Simulation summary

| compound | system | theory | remark | result |
|---|---|---|---|---|
| pristine Cu(111) | reaction HfCp(OMe)3 → Hf(C5H5)(OMe)2* + OMe* (HfCp(OMe)3 = (cyclopentadienyl)trimethoxohafnium) at a full inhibitor layer of aniline (bound by aniline → C6H6N* + ½ H2; 5.4 per nm²), 1.48 nm² cell | optB88-vdW//r2SCAN+rVV10 | not checked against measurements; a structure isn't fully relaxed; a surface atom is drawn up, over an unknown barrier; from a constrained structure, not a true saddle | apparent barrier (transition state vs. separated reactants) 2.33 eV; activation barrier from the adsorbed state 3.02 eV; shift of the transition-state energy by the inhibitor, inhibited less uninhibited surface, each at its best site 2.69 eV |
| pristine Ru(0001) | reaction Ru(EtCp)2 → C14H17Ru* + H* (by C-H scission; Ru(EtCp)2 = bis(ethylcyclopentadienyl)ruthenium) at a full inhibitor layer of pinacolborane (bound by HBpin → BC6H12O2* + ½ H2; 2.5 per nm²), 1.57 nm² cell, gas at 10 Pa | transition-state theory on r2SCAN+rVV10 | not checked against measurements; assumes that the H is carried off; with estimated vibrations | log10 of the net rate per site in s⁻¹ at 150 °C, ignoring competing reactions -12.1; log10 of the net rate per site in s⁻¹ at 250 °C, ignoring competing reactions -10.1; log10 of the net rate per site in s⁻¹ at 350 °C, ignoring competing reactions -8.7 |
| TiN(111) surface with a full O monolayer at bulk-continuation N sites, one in three O present as O-H | reaction C5H13O3Si* + H2O → C5H14O3Si + OH* at a full inhibitor layer of trimethoxy(propyl)silane (bound by Si(nPr)(OMe)3 + H* → SiC5H13O2* + CH4O; 1.8 per nm²), 1.62 nm² cell, gas at 10 Pa | transition-state theory on rev-vdW-DF2//r2SCAN+rVV10 | r2SCAN+rVV10 missed its lab check on layers' densities and losses; a higher saddle may lie on the way | log10 of the net rate per site in s⁻¹ at 150 °C, ignoring competing reactions -20.5; log10 of the net rate per site in s⁻¹ at 250 °C, ignoring competing reactions -16.3; log10 of the net rate per site in s⁻¹ at 350 °C, ignoring competing reactions -13.4; log10 of the net rate per site in s⁻¹ at 450 °C, ignoring competing reactions -11.4 |
| amorphous HfO₂ with 6.7 OH/nm² | reaction [C4H9S]* + HfCpCl3 → Cl* + [C4H9S]Hf(C5H5)Cl2 (HfCpCl3 = trichloro(cyclopentadienyl)hafnium) at a full inhibitor layer of butanethiol (bound by BuSH + OH* → C4H9S* + H2O; 3.3 per nm²), less one molecule per cell,, 1.19 nm² cell | rev-vdW-DF2//r2SCAN+rVV10 | not checked against measurements; one patch of a glass that a learned potential made | reaction energy from the separated reactants to the separated products 0.56 eV |
| (2×1) oxygen-covered Mo(110) surface (½ ML in threefold sites) | reaction Hf(NMe2)4 → HfC6H18N3* + C2H6N* (Hf(NMe2)4 = tetrakis(dimethylamido)hafnium) at a full inhibitor layer of (dimethylamino)trimethylsilane (bound by SiMe3(NMe2) → SiC3H9* + C2H6N*; 1.1 per nm²), 1.82 nm² cell | r2SCAN+rVV10 | the inhibitors move aside, over an unknown barrier | Bader partial charge on the reacting Mo atom in the transition-state structure 0.52 e; Bader partial charge on the reacting O atom in the transition-state structure -1.21 e; Bader partial charge on the reacting Hf atom in the transition-state structure 2.47 e; Bader partial charge on the reacting N atom in the transition-state structure -1.21 e |
| pristine W(110) | reaction [C6H5N]H* + Mo(NtBu)2(NMe2)2 → [C6H5N]Mo(NtBu)2(NMe2)* + HNMe2 (Mo(NtBu)2(NMe2)2 = bis(tert-butylimido)bis(dimethylamido)molybdenum) at a full inhibitor layer of aniline (bound by aniline → C6H6N* + ½ H2; 2.7 per nm²), 1.48 nm² cell, gas at 10 Pa | transition-state theory on optB88-vdW//r2SCAN+rVV10 | not checked against measurements; from a constrained structure, not a true saddle; with estimated vibrations | Arrhenius Ea of the reaction from the adsorbed state at 250 °C 1.21 eV; log10 k_fwd (k_fwd in s⁻¹, adsorbed reactant) at 250 °C -2.4; decadic logarithm of the reverse reaction rate constant, k in s⁻¹, at 250 °C -1.4; log10 of the reaction probability per surface collision at 250 °C -10.9 |
| Si(100)-(2×1), with one OH and one H on each dimer, and every OH on the same side of the row | reaction Si-H* + Hf(NEtMe)4 → Si-Hf(NEtMe)3* + HNEtMe (Hf(NEtMe)4 = tetrakis(ethylmethylamido)hafnium), 1.18 nm² cell, gas at 10 Pa | transition-state theory on r2SCAN+rVV10 | this method missed its lab check on sticking probabilities; crowded by its periodic images; with estimated vibrations | log10 of the attempt frequency for reaction from the adsorbed state in s⁻¹ at 250 °C 13.1; log10 k_fwd (k_fwd in s⁻¹, adsorbed reactant) at 250 °C 3.4 |
| amorphous Al₂O₃ surface with an OH density of 7.2 nm⁻² and chemisorbed O-Co(C₅H₅)* formed when cobaltocene reacts at O-H* and releases CpH | reaction Co(C5H5)* + H2 → CoH(C5H5)* + H* (with that H on an atom that held the fragment), 1.11 nm² cell | HSE06-D3(BJ)//r2SCAN+rVV10 | not checked against measurements; includes a rearrangement of the surface; one patch of a glass that a learned potential made; the precursor's own reaction is doubtful; the reference surface isn't in its lowest form; the slab has a lower form | activation barrier from the adsorbed state 0.31 eV |
| amorphous SiO₂ with 4.1 OH/nm² | bis(N,N'-diisopropylacetamidinato)cobalt adsorbed on a full inhibitor layer of (dimethylamino)trimethylsilane (bound by SiMe3(NMe2) + H* → SiC3H9* + C2H7N; 2.8 per nm²), less one molecule per cell,, 1.45 nm² cell, gas at 10 Pa | transition-state theory on r2SCAN+rVV10 | not checked against measurements; one patch of a glass that a learned potential made; the slab has a lower form; with estimated vibrations | log10 of the equilibrium fractional coverage of the molecular (non-dissociated) precursor state at 250 °C, ignoring its reactions -9.0 |
| bare NiSi(010) surface, indexed in Pnma with b as the shortest axis | reaction Mo(CO)6 → MoC5O5* + CO*, 1.13 nm² cell | RPBE//r2SCAN+rVV10 | r2SCAN+rVV10 missed its lab check on barriers; the slab has a lower form | activation barrier from the adsorbed state 0.11 eV; apparent barrier (transition state vs. separated reactants) 0.89 eV |
| β-Si3N4(0001) with 6.0 Cl and 6.0 NH per nm² | reaction Cl* + HfCp(NMe2)3 → NMe2* + Hf(C5H5)Cl(NMe2)2 (HfCp(NMe2)3 = (cyclopentadienyl)tris(dimethylamido)hafnium), 1.50 nm² cell | r2SCAN+rVV10 | - | dTS(Hf–Cl) of the bond formed in the reaction 2.74 Å; dTS(N–Si) of the bond formed in the reaction 2.30 Å; Cl–Si separation at the saddle point for the bond that breaks 2.31 Å; Hf–N separation at the saddle point for the bond that breaks 2.34 Å; lower bound on the imaginary frequency of the transition state 43 1/cm; ΔZPE‡ relative to the separated reactants 0.16 eV |
| wurtzite CoO(0001) with 5.7 bridging OH per nm² (a model of cobalt's native oxide) | H2O adsorbed on a full inhibitor layer of 3-hexyne (bound by hexyne + H* → C6H11*; 2.8 per nm²), 1.40 nm² cell, gas at 10 Pa | transition-state theory on HSE06-D3(BJ)//r2SCAN+rVV10 | r2SCAN+rVV10 missed its lab check on layers' densities and losses; includes a rearrangement of the surface | log10 of the equilibrium fractional coverage of the molecular (non-dissociated) precursor state at 250 °C, ignoring its reactions -5.6 |